First-principles data

Task: estimate the HSE06+D3(BJ) result for TaTi₂S₂Se₄ in Cm.
Answer: volume 19.5 Å³ per atom

Task: estimate the PBEsol result for LaZn₂GeC in Cmcm.
Answer: R(589 nm) 48.51 %, real refractive index (589 nm) 3.178, Im(ñ) at 589 nm 2.690, real refractive index (193 nm) 1.202 and Im(ñ) at 193 nm 2.031

Task: estimate the HSE06 result for Zn₂SeS in Pmc2₁.
Answer: conduction-band effective mass 0.16 m_e

Q: What does PBEsol give for CePtNi₃Pd in Imma?
A: The enthalpy of formation is -0.45 eV per atom.

Q: What does rev-vdW-DF2 give for Ag₂WBr₆ in R3̄ (-0.75% equibiaxial strain in (0001))?
A: The R(589 nm) is 15.05 %, the real refractive index (589 nm) is 2.068, the Im(ñ) at 589 nm is 0.570, the real refractive index (193 nm) is 2.308 and the Im(ñ) at 193 nm is 1.279.

Q: What does r²SCAN give for Pb₃HgTe₄ in P4/mmm (remark: doubtful: the average over energy may be far from the value at the Fermi level itself, and can even change the other way)?
A: The density of states within about 0.2 eV of the Fermi energy is 0.362 states/eV per atom.

Q: What does MS0 give for Rb₃KCa₂Pb₂ in Pm (+0.5% equibiaxial strain in (100))?
A: The computed bandgap energy is 0.00 eV.

Task: estimate the r²SCAN result for Mg5Zr4 in I4/mmm (+2% biaxial strain in the (110) plane).
Answer: relative change in the (110) interplanar spacing -2.146 %

Q: What does PBEsol give for Zr2Co3NiSi4 in C222?
A: The volume is 13.2 Å³ per atom.

Task: estimate the PBEsol+DMFT result for TiMoAs in P-62m.
Answer: largest local d moment surviving at long times in the paramagnet 0.104 Bohr magnetons, largest equal-time local magnetic moment of any d shell 1.734 Bohr magnetons and quasi-particle mass in units of the bare band mass 1.135

Task: estimate the r²SCAN+rVV10 result for Ni2Co7 in Immm (on the lattice of Ni2Cu7).
Answer: density of states within about 0.2 eV of the Fermi energy 0.828 states/eV per atom, spin polarization P close to the Fermi level -68.54 % and largest on-site spin moment 2.011 Bohr magnetons

Task: estimate the ωB97X result for Cs₂AgAuCl₅F in Fmm2.
Answer: computed bandgap energy 6.58 eV

Task: estimate the HSE06 result for CoPt₃Ni₃ in Imm2 (remark: doubtful: it includes the strain energy of another functional's geometry).
Answer: enthalpy of formation -0.26 eV per atom

Task: estimate the r²SCAN+D3(BJ) result for In₂B₃N₄As in Imm2.
Answer: volume 11.5 Å³ per atom

Task: estimate the OFR2 result for InGa4P2As3 in Imm2.
Answer: directionally averaged hole effective mass (harmonic mean) 0.333 m_e

Task: estimate the LDA result for C₁₀H₁₀F₆IN₂P in C2/m (-1.5% biaxial strain parallel to (100), zero out-of-plane strain).
Answer: directionally averaged hole effective mass (harmonic mean) 1.587 m_e

Task: estimate the HSE06 result for SrSbAsO6 in P312 (+4.5% shear strain between [1-100] and [0001]).
Answer: onset energy of strong light absorption (abs. coeff. 10/μm) 5.901 eV, R(589 nm) 7.961 %, real refractive index (589 nm) 1.786, Im(ñ) at 589 nm 0.000, real refractive index (193 nm) 2.150 and Im(ñ) at 193 nm 0.305

Task: estimate the HSE06 result for AgOF in C2/m (remark: doubtful: it includes the strain energy of another functional's geometry).
Answer: enthalpy of formation -0.41 eV per atom

Q: What does r²SCAN give for LaRhNiSnSb in P4/nmm (-3% biaxial strain parallel to (100), zero out-of-plane strain)?
A: The density of states within about 0.2 eV of the Fermi energy is 0.560 states/eV per atom, the E(ε) − E(0) is 34.60 meV/atom and the avg. in-plane stress (+ = tension) is -9.517 GPa.

Q: What does LDA give for Pt₂CuZn in Fm3̄m (remark: doubtful: it includes the strain energy of another functional's geometry)?
A: The structural energy difference relative to the I4/mmm form is 3.56 meV/atom.

Q: What does PBEsol give for ZnAlNO in Pmc2₁?
A: The directionally averaged hole effective mass (harmonic mean) is 0.960 m_e.

Task: estimate the HSE06 result for MnB in I4₁/amd.
Answer: density of states within about 0.2 eV of the Fermi energy 0.312 states/eV per atom, spin polarization P close to the Fermi level -1.94 % and largest on-site spin moment 2.997 Bohr magnetons

Q: What does HLE17 give for K₂CP₂ in C2/m?
A: The conduction-band effective mass is 1.51 m_e.

Q: What does r²SCAN give for Co₂Si in Fm3̄m?
A: The density of states within about 0.2 eV of the Fermi energy is 1.255 states/eV per atom, the mean Fermi velocity ⟨vF⟩ is 3.094 10⁵ m/s, the spin polarization P close to the Fermi level is -58.08 %, the shear modulus (VRH average) is 45.88 GPa, the Hill-averaged Young's modulus is 126.8 GPa and the largest on-site spin moment is 0.491 Bohr magnetons.
Experiment gives Co2Si (Pnma) a Young's modulus of 150 GPa.

Task: estimate the LAK result for La₂NiSnO₆ in P4/mmm (P = 3 GPa).
Answer: magnetic moment per atom 0.20 μB per atom

Task: estimate the BEEF-vdW result for Pd₂Al in C2/m.
Answer: computed bandgap energy 0.00 eV

Task: estimate the PET-OMat-S (machine-learned potential) result for TaNbPt₄ in P3̄m1 (remark: without LO-TO splitting).
Answer: maximum zone-center phonon frequency (no LO-TO splitting) 281 cm^-1

Q: What does mTASK give for WNb₂S₆ in P6̄m2 (P = 1 GPa)?
A: The density of states within about 0.2 eV of the Fermi energy is 0.533 states/eV per atom.

Q: What does PBEsol give for NdCuAl in P6̄2m?
A: The unit-cell edge length a is 7.002 angstrom, the lattice parameter c is 4.099 angstrom, the D_calc is 6.720 g/cm^3 and the mean nearest-neighbour distance is 2.749 angstrom.
When it is measured, a = 7.169, c = 4.122 Å (Fe2P type).

Task: estimate the r²SCAN result for HgSe in P4₂/mnm.
Answer: unit-cell edge length a 7.551 angstrom, lattice parameter c 4.389 angstrom, D_calc 7.420 g/cm^3 and mean nearest-neighbour distance 2.638 angstrom
As measured, HgSe (tiemannite, F-43m) has a density of 8.26 g/cm³ (given as specific gravity of mineral).

Q: What does PBEsol give for RbLiHgTe₂ in I4̄m2?
A: The computed bandgap energy is 0.63 eV.

Task: estimate the r²SCAN result for NbW₂Pt₂Al₄ in C222 (P = 8 GPa) (remark: doubtful: the average over energy may be far from the value at the Fermi level itself, and can even change the other way).
Answer: density of states within about 0.2 eV of the Fermi energy 0.615 states/eV per atom